DFT results

We ran r2SCAN on a free-standing 1.27 nm thick (110) film of TiAl [P4/mmm] (indices of the four-atom cell, 9 atomic layers, both faces Al-terminated, 300 K, current along [1-10], by projection on atomic spheres) (remark: a lower magnetic state may have been missed) and found that its layer-resolved ballistic conductance fraction (layer 1 from the top, Al plane) is 1.8 %, its layer-resolved ballistic conductance fraction (layer 2 from the top, Ti plane) is 21.6 %, its layer-resolved ballistic conductance fraction (layer 3 from the top, Al plane) is 1.0 %, its layer-resolved ballistic conductance fraction (layer 4 from the top, Ti plane) is 24.9 % and its layer-resolved ballistic conductance fraction (layer 5 from the top, Al plane) is 1.2 %.

When a self-supporting film (orientation (112), thickness 1.41 nm) of Al$_{3}$Hf [I4/mmm] (Al3Ti-type (D0₂₂), 6 atomic layers, at 300 K, current direction [11-1], atomic-sphere projection) is calculated with r2SCAN, the layer-resolved ballistic conductance fraction (layer 1 from the top, mixed Al–Hf plane) is 24.8 %, the layer-resolved ballistic conductance fraction (layer 2 from the top, mixed Al–Hf plane) is 12.9 % and the layer-resolved ballistic conductance fraction (layer 3 from the top, mixed Al–Hf plane) is 12.3 %.

We ran r2SCAN on a self-supporting film (orientation (10-10), thickness 0.71 nm) of Ta$_{2}$N (tantalum heminitride) [P-3m1] (8-layer slab, Ta-terminated on both sides, outermost Ta–Ta interlayer spacing 0.89 Å before relaxation, transport along [1-210] at 300 K, projected onto atomic spheres) (remark: magnetic here, unlike the bulk, perhaps spuriously; functionals differ widely on its moments) and found that its layer-resolved ballistic conductance fraction (layer 1 from the top, Ta plane) is 23.2 %, its layer-resolved ballistic conductance fraction (layer 2 from the top, Ta plane) is 15.8 %, its layer-resolved ballistic conductance fraction (layer 3 from the top, N plane) is 1.8 % and its layer-resolved ballistic conductance fraction (layer 4 from the top, Ta plane) is 9.2 %.

When a self-supporting film (orientation (0001), thickness 3.1 nm) of Pd$_{2}$Al$_{3}$ [P-3m1] (30 atomic planes, both surfaces ending in Al 1.02 Å above the adjacent Pd plane as cut, current in the [11-20] direction at 300 K, from atomic-sphere projections) is calculated with r2SCAN, the layer-resolved ballistic conductance fraction (layer 1 from the top, Al plane) is 1.3 %, the layer-resolved ballistic conductance fraction (layer 2 from the top, Pd plane) is 5.9 %, the layer-resolved ballistic conductance fraction (layer 3 from the top, Al plane) is 1.3 %, the layer-resolved ballistic conductance fraction (layer 4 from the top, Pd plane) is 6.0 %, the layer-resolved ballistic conductance fraction (layer 5 from the top, Al plane) is 1.1 % and the layer-resolved ballistic conductance fraction (layer 6 from the top, Al plane) is 1.3 %.

When a self-supporting film (orientation (001), thickness 1.89 nm) of Pt$_{2}$Si (diplatinum silicide) [I4/mmm] (13 atomic planes, both outermost planes Si, [010] transport at 300 K, from projections onto atom-centered spheres) is calculated with r2SCAN, the layer-resolved ballistic conductance fraction (layer 7 from the top, Si plane) is 1.3 %.

When a free-standing [2-1-10] nanowire (d = 1.08 nm) of NbSi$_{2}$ (niobium disilicide) [P6$_{2}$22] (30 atoms/cell, cell formula Nb$_{10}$Si$_{20}$, 300 K, I ∥ wire axis, site-projected within atomic spheres) is calculated with r2SCAN (remark: partly reconstructed from the ideal cut; magnetic here, unlike the bulk, perhaps spuriously; functionals differ widely on its moments; its moments gain little, and may vanish with more k-points; very sensitive to the Fermi level), the relative contribution of under-coordinated atoms to the ballistic conductance is 85.0 %.

When a self-supporting film (orientation (0001), thickness 3.11 nm) of Pt$_{2}$Al$_{3}$ [P-3m1] (30 atomic planes, both surfaces ending in Al 0.97 Å above the adjacent Pt plane as cut, current in the [11-20] direction at 300 K, from atomic-sphere projections) is calculated with r2SCAN, the layer-resolved ballistic conductance fraction (layer 1 from the top, Al plane) is 1.3 %, the layer-resolved ballistic conductance fraction (layer 2 from the top, Pt plane) is 6.6 %, the layer-resolved ballistic conductance fraction (layer 3 from the top, Al plane) is 1.1 %, the layer-resolved ballistic conductance fraction (layer 4 from the top, Pt plane) is 6.2 %, the layer-resolved ballistic conductance fraction (layer 5 from the top, Al plane) is 0.8 % and the layer-resolved ballistic conductance fraction (layer 6 from the top, Al plane) is 1.0 %.

We ran r2SCAN on a self-supporting film (orientation (0001), thickness 3.02 nm) of MoP (molybdenum monophosphide) [P-6m2] (19 atomic planes, Mo termination on each side, ordered O adsorption on the top surface at 5.5 atoms nm⁻², [11-20] transport at 300 K, from projections onto atom-centered spheres) and found that its layer-resolved ballistic conductance fraction (layer 18 from the top, P plane) is 0.4 % and its layer-resolved ballistic conductance fraction (layer 19 from the top, Mo plane) is 11.1 %.

We ran r2SCAN on a self-supporting film (orientation (100), thickness 4.88 nm) of PtAl [P2$_{1}$3] (projected on atom-centered spheres, at 300 K, transport along the better-conducting in-plane <100> axis, 40 atomic layers thick, two Al/Pt surfaces each cut 0.92 Å above the adjacent Al/Pt layer) and found that its layer-resolved ballistic conductance fraction (layer 13 from the top, mixed Al–Pt plane) is 1.9 %, its layer-resolved ballistic conductance fraction (layer 14 from the top, mixed Al–Pt plane) is 2.1 %, its layer-resolved ballistic conductance fraction (layer 15 from the top, mixed Al–Pt plane) is 2.1 %, its layer-resolved ballistic conductance fraction (layer 16 from the top, mixed Al–Pt plane) is 2.1 %, its layer-resolved ballistic conductance fraction (layer 17 from the top, mixed Al–Pt plane) is 2.2 % and its layer-resolved ballistic conductance fraction (layer 18 from the top, mixed Al–Pt plane) is 2.3 %.

When a self-supporting film (orientation (10-10), thickness 1.84 nm) of Cu$_{2}$Al$_{3}$ [P-3m1] (16 atomic planes, both outermost planes Al, [1-210] transport at 300 K, from projections onto atom-centered spheres) is calculated with r2SCAN, the layer-resolved ballistic conductance fraction (layer 7 from the top, Al plane) is 1.6 % and the layer-resolved ballistic conductance fraction (layer 8 from the top, mixed Al–Cu plane) is 7.0 %.

When a free-standing [111] nanowire (d = 2.15 nm) of Al$_{3}$Sc (scandium trialuminide) [Pm-3m] (151 atoms/cell, cell formula Al$_{113}$Sc$_{38}$, 300 K, I ∥ wire axis, site-projected within atomic spheres) is calculated with r2SCAN (remark: the k-mesh may miscount a channel), the relative contribution of under-coordinated atoms to the ballistic conductance is 51.0 %.

When a self-supporting film (orientation (111), thickness 0.68 nm) of Pt (platinum) [Fm-3m] (3-atomic-layer slab, ordered Cl adsorption on the top side at 7.5 × 10¹⁴ atoms/cm², conduction along [10-1] at 300 K, site-projected within atomic spheres) is calculated with PBEsol (remark: the adsorbed atoms are so close that they probably repel and overlap), the fraction of the ballistic conductance carried by the adsorbed Cl atoms is 2.8 %, the proportion of the total ballistic conductance G$_{bal}$ in atomic plane 1, counting from the top is 29.1 %, the proportion of the total ballistic conductance G$_{bal}$ in atomic plane 2, counting from the top is 36.6 % and the proportion of the total ballistic conductance G$_{bal}$ in atomic plane 3, counting from the top is 31.5 %.

We ran r2SCAN on a self-supporting film (orientation (001), thickness 0.84 nm) of NiSi (nickel monosilicide) [Pnma] (12 atomic planes, both surfaces ending in Si 0.59 Å above the adjacent Ni plane as cut, current in the [010] direction at 300 K, from atomic-sphere projections) (remark: magnetic here, unlike the bulk, perhaps spuriously; another spin state competes) and found that its layer-resolved ballistic conductance fraction (layer 1 from the top, Si plane) is 5.2 %.

When a free-standing [100] nanowire (d = 1.48 nm) of HfSi$_{2}$ (hafnium disilicide) [Cmcm] (39 atoms/cell, cell formula Hf$_{13}$Si$_{26}$, 300 K, I ∥ wire axis, site-projected within atomic spheres) is calculated with r2SCAN (remark: partly reconstructed from the ideal cut; very sensitive to the Fermi level), the relative contribution of under-coordinated atoms to the ballistic conductance is 64.0 %.

When a self-supporting film (orientation (101), thickness 0.39 nm) of Ta$_{2}$Si (ditantalum silicide) [I4/mcm] (6 atomic planes, both surfaces ending in Ta 0.34 Å above the adjacent Si plane as cut, current in the [1-1-1] direction at 300 K, from atomic-sphere projections) is calculated with r2SCAN, the layer-resolved ballistic conductance fraction (layer 1 from the top, Ta plane) is 24.3 %, the layer-resolved ballistic conductance fraction (layer 2 from the top, Si plane) is 4.2 % and the layer-resolved ballistic conductance fraction (layer 3 from the top, Ta plane) is 21.6 %.

When a self-supporting film (orientation (100), thickness 0.88 nm) of TaN (tantalum mononitride) [Fm-3m] (4-layer slab at 300 K, current in the [011] direction, from site projections within atomic spheres) is calculated with r2SCAN, the layer-resolved ballistic conductance fraction (layer 1 from the top, mixed Ta–N plane) is 23.9 % and the layer-resolved ballistic conductance fraction (layer 2 from the top, mixed Ta–N plane) is 26.1 %.